Calculated properties

## TiCu2Ir (space group P4mm), on the lattice of TiCu2Al
DFT-LDA results
density of states within about 0.2 eV of the Fermi level: 0.805 states/eV per atom
mean Fermi velocity: 2.928 10⁵ m/s

## TaNiCo2Cu2 (space group Imm2)
r2SCAN+rVV10 results
density of states within about 0.4 eV of the Fermi level: 0.782 states/eV per atom
spin polarisation near the Fermi level: -37.33 %
largest spin moment on one atom: 1.433 μB
energy of mixing from TaNiCu4 and TaNiCo4 in the F-43m structure: 67.01 meV/atom